According to PBEsol ΔSCF on r²SCAN geometries, S on P's site next to interstitial H in zinc-blende InP (F-43m) (charge 0, atom: P with 4 In at 2.53 to 2.57 Å, 3.1 Å from the defect) (remark: such values missed their lab check, which had only other elements; one k-point can split like atoms by about 0.3 eV) has a P 2p XPS chemical shift relative to the defect-free host of -0.13 eV.
According to HSE06 ΔSCF on r²SCAN geometries, a pair made of Y incorporated on the Hf sublattice and P incorporated on the Si sublattice in hafnon (HfO4Si) (charge -2, atom: P with 3 O at 1.57 to 1.59 Å and 1 Si at 2.30 Å, part of the defect) (remark: such values missed their lab check, which had only other elements) has a P 2p binding energy minus that of phosphorus substituting for silicon in charge state +1 of -3.16 eV.